| Crystal | Symmetry | Method | Result |
|---|---|---|---|
| monoclinic KLaMgMoO₆ | P2₁/m | r2SCAN | E_f -2.81 eV/atom |
| hexagonal RbZnSb | P6₃/mmc | r2SCAN | mass density 4.48 g/cc; energy above the lowest-energy combination of other phases -112 meV atom⁻¹; cohesive energy 2.09 eV/atom |
| tetragonal Cs₂Sr(O₂)₂ | I-42d | r2SCAN | r2SCAN high-frequency relative permittivity 3.03 |
| rhombohedral Cs₂CdGeI₆ | R3m | r2SCAN | magnetic moment 0.00 μB per atom |
| tetragonal CsICl₄ | I4/mcm | HSE06 | calculated bandgap 3.49 eV |
| NH4HPCl3 | P-1 | r²SCAN+D4 | volume per atom 15.2 Å³/atom |
| rhombohedral LiB₃ | R-3m | r2SCAN | mass density 1.81 g/cc; energy above the lowest-energy combination of other phases 44 meV atom⁻¹; cohesive energy 5.27 eV/atom |
| EuAu2Ga2 | I4/mmm | r2SCAN | magnetic moment 0.00 μB per atom |